Calculated properties

Q: What does r²SCAN give for a (103) slab of Al$_2$Pt$_2$La (space group P4/nmm)?
A: The surface energy is 1.28 J/m².

Task: estimate the r²SCAN result for a (021) slab of Au$_4$Pd$_3$La$_2$ (space group Cmcm).
Answer: surface energy 1.13 J/m²

Task: estimate the r²SCAN result for a (110) slab of BeMg$_3$S$_4$ (space group I-42m).
Answer: surface energy 0.65 J/m²

Task: estimate the r²SCAN result for a (010) slab of ZrSc$_3$N$_4$ (space group Cmmm).
Answer: surface energy 1.47 J/m²